a Rh$_{2}$Pt(0001) slab [P-3m1] (13.2 Å thick film) was studied in optB86b-vdW, where its surface energy equals 2.7 J/m².

Within optB88-vdW, a TaW$_{4}$Mo(010) slab [P2$_{1}$/m] (8.9 Å thick film) (remark: doubtful: it includes the strain energy of another functional's geometry) is found to have a surface energy of 3.3 J/m².